Simulation summary

Within DSH, Cs4KLiFe2F12 (R-3m) is found to have a calculated widest DOS gap near the Fermi level E_F of 11.14 eV, a calculated HOMO-LUMO gap of 11.14 eV and a max. atomic spin moment m_s of 4.458 μB.
Within r2SCAN, Cd(i)^× in Cd2STe (I-42d) (40-atom simulation cell) is found to have a calculated widest DOS gap near the Fermi level E_F of 0.799 eV and a calculated HOMO-LUMO gap of 0.515 eV.
Within r2SCAN, Ag substituting for Zn in FrZnAs (P-6m2) (1 in 12) is found to have a calculated widest DOS gap near the Fermi level E_F of 0.319 eV and a calculated HOMO-LUMO gap of 0.000 eV.
Within HSE06, C(N) in Th2NAsO (P3m1) (1 out of 6) is found to have a calculated widest DOS gap near the Fermi level E_F of 0.749 eV, a calculated HOMO-LUMO gap of 0.447 eV, a total magnetization of the cell of 1 μB and a max. atomic spin moment m_s of 0.317 μB.